{"compound": "gaseous Co(SiCl3)(CO)⁻", "system": "doublet, anion of: carbonyl(trichlorosilyl)cobalt", "method": "ωB97X-D3(BJ)", "cobalt–silicon distance [Å]": 2.349, "cobalt–carbon distance [Å]": 1.712, "angle between the Co–C and Co–Si bonds [degrees]": 179}